{"formula": "In₂NiAgAu₂", "sg": "C2", "xc": "DFT-r2SCAN", "lowest Γ-point phonon frequency excluding acoustic modes (imaginary reported as negative) [cm⁻¹]": 31.47}